Calculated properties

| Compound | Symmetry | System | Functional | δIS (Sb, rel. to InSb) [mm/s] | Quadrupolar coupling constant at the Sb nucleus [mm/s] | Sb-site Vzz [×10²¹ V/m²] | Sb-site field-gradient asymmetry parameter |
|---|---|---|---|---|---|---|---|
| Bi4Ba2Sb | I4/mmm, no. 139 | 121Sb Mössbauer spectroscopy | r2SCAN+rVV10 | -2.52 | -13.36 | 30.5 | 0.00 |
| HfBiSbO6 | P-31c, no. 163 | 121Sb Mössbauer spectroscopy | r2SCAN | 8.10 | -1.26 | 2.88 | 0.00 |
| Pt12Ga3Sb | P4/mmm | 121Sb Mössbauer spectrum | r2SCAN | 0.32 | -2.16 | 4.92 | 0.00 |
| PtZr5Sb3 | P63/mcm, no. 193 | 121Sb Mössbauer spectroscopy | r2SCAN | 1.84 | -1.52 | 3.46 | 0.57 |